Calculated properties

| Crystal | Symmetry | Method | Remark | Energy of mixing from BeAl2Te4 and BeAl2Se4 in the I-4 structure [meV/atom] |
|---|---|---|---|---|
| BeAl₂Te₃Se | P1 | hybrid DFT (HSE06) | doubtful: it includes the strain energy of another functional's geometry | 14.73 |